freestanding Hf0.5Zr0.5O2 membrane with (112) faces and 8 cation layers, derived from the tetragonal P42/nmc polymorph, indexed on a 3.6 × 3.6 × 5.2 Å cell, Hf and Zr in alternate planes, in-plane lattice relaxed, with areas as cut, bare / LDA on r2SCAN+rVV10 geometries (remark: not checked against measurements; the film left that phase as it relaxed, and what it became depends on the search) / surface excess energy per unit area relative to the parent crystal, averaged over both sides: 1.649 J/m^2 / total energy relative to the bulk m-phase (P21/c): 556.3 meV per cation / abs(E_vac(top face) − E_vac(bottom face)): 0.00 eV
a free-standing (011) film of 8 cation layers cut from polar orthorhombic (Pca21) HfO2, polar axis c, with 3 HCl taken up on each face per 37 Å² cell / LDA on r2SCAN+rVV10 geometries (remark: not checked against measurements; includes the effect of the field from its faces' net charge; it may have no barrier to the lower form; only metastable) / surface excess energy per unit area relative to the parent crystal and gaseous HCl at 0 K, averaged over both sides: -0.273 J/m^2 / total energy referenced to the bulk monoclinic (P21/c) crystal and isolated HCl molecules at T = 0 K: -30.5 meV per cation
polar o-phase (Pca21) ZrO2 (111) film with 5 layers of metal ions and vacuum on both sides, polarization along c, fluorine substituted for oxygen 2:1 on both surfaces, 1 O replaced per surface per 46 Å² cell / r2SCAN on r2SCAN+rVV10 geometries (remark: not checked against measurements; includes the effect of the field from its faces' net charge; it may have no barrier to the lower form; only metastable) / excess energy normalised to surface area, averaged over both sides, taking the crystal and free HF and H2O at 0 K as zero: 0.505 J/m^2 / E − E_ref (ref.: bulk monoclinic P21/c with isolated HF and H2O at 0 K): 194.3 meV per cation / ΔE per O → 2 F exchange vs. the bare slab (HF in, H2O out, negative if favorable): -2.408 eV